Simulation summary

Within r²SCAN, a chemically disordered alloy of AgAl0.25Ga0.75Se2 (I-42d) is found to have an avg. NN spacing (Al–Se) of 2.40 angstrom and an avg. NN spacing (Ga–Se) of 2.42 angstrom.

Within r2SCAN+U, a random alloy of Ni2Ge0.5Fe0.5O4 (Fd-3m) is found to have an avg. NN spacing (Ge–O) of 1.78 angstrom and an avg. NN spacing (Fe–O) of 1.91 angstrom.

A chemically disordered alloy of VCrO3 (R-3c) was studied in r2SCAN+U, where its avg. NN spacing (V–O) equals 2.02 angstrom and its avg. NN spacing (Cr–O) equals 2.00 angstrom.

A random alloy of Mg0.244Zn0.756Te (F-43m) was studied in r2SCAN+rVV10, where its avg. NN spacing (Mg–Te) equals 2.76 angstrom and its avg. NN spacing (Zn–Te) equals 2.64 angstrom.

Within r²SCAN, a chemically disordered alloy of Cu0.5Ag0.5AlSe2 (I-42d) is found to have an avg. NN spacing (Cu–Se) of 2.44 angstrom and an avg. NN spacing (Ag–Se) of 2.63 angstrom.

Within r2SCAN+U, a chemically disordered alloy of LaTi0.5Rh0.5O3 (Pnma) is found to have an avg. NN spacing (Ti–O) of 1.98 angstrom and an avg. NN spacing (Rh–O) of 2.17 angstrom.

Within r2SCAN+rVV10, a chemically disordered alloy of Cu2Cd0.6Zn0.4GeTe4 (I-42m) is found to have an avg. NN spacing (Cd–Te) of 2.82 angstrom and an avg. NN spacing (Zn–Te) of 2.66 angstrom.

Within r²SCAN, a chemically disordered alloy of Pd2Si0.238As0.762 (P-62m) is found to have an avg. NN spacing (Pd–Si) of 2.54 angstrom and an avg. NN spacing (Pd–As) of 2.64 angstrom.